Calculated properties

At the DD-r2SCAN level, the point defect Ta_{i} in monoclinic HfO2 (lowest-energy configuration for each charge state) (remark: the supercell may bias an open shell's anisotropy; not checked against measurements) shows a lowest principal elastic dipole moment at charge 0 (positive sign: defect expands the lattice) of 5.6 eV, a middle principal value of the elastic dipole tensor Pij at q = 0 (positive = expands the crystal) of 17.7 eV and a highest principal component of the elastic dipole tensor, P_max (charge state 0, positive for expansion of the host) of 28.3 eV.
According to DD-r2SCAN, Ca on Al's site next to Li on Al's site in wurtzite AlN [P63mc] (in its lowest form at each charge) (remark: not checked against measurements) has a lowest principal value of the elastic dipole tensor for q = -2, EF = E_VBM (positive = expansive) of 1.7 eV, a middle eigenvalue of the elastic dipole tensor, charge state -2, EF at the valence band maximum (positive for lattice expansion) of 32.2 eV and a P1 in the -2 charge state for EF = Ev (elastic dipole principal values ordered P1 ≥ P2 ≥ P3, positive for dilatation of the crystal) of 32.8 eV.